First-principles data

PBEsol+D3 gives ordered Cd₀.₇₅Zn₀.₂₅S (space group No. 215) a theoretical band gap of 1.15 eV.
LDA predicts that BaScAgSe3 (space group P21/m) (+0.8% biaxial strain in the (001) plane) has a theoretical band gap of 0.64 eV.
HSE06 gives GeS₃ (space group No. 11) (on the lattice of GeSe3) a theoretical band gap of 0.50 eV. Experimentally, unstrained GeS3 (amorphous) has an optical gap of 2.73 eV.
BEEF-vdW predicts that BeLi₂SiTe₄ (space group No. 42) has a theoretical band gap of 0.84 eV.